Simulation summary

| Formula | System | Theory | Remark | Kinetic energy of the atoms that stay (at the run's end, after 212 fs) [eV] | Gain in potential energy (at the run's end, after 212 fs) [eV] | Energy carried off by the damping that stands for the surrounding solid (at the run's end, after 212 fs) [eV] |
|---|---|---|---|---|---|---|
| F-modified Si(100) (13.5 F nm⁻² added to the bare p(2×2) buckled-dimer reconstruction) | one impact of a neutral 50 eV Ar atom, incident at 75° from the normal, on a line that passes 1.42 Å from F 0.9 Å above the top and 1.69 Å from F 0.3 Å above the top, slab at 0 K | r²SCAN molecular dynamics | one trajectory, not a mean | 2.52 | 1.94 | 0.65 |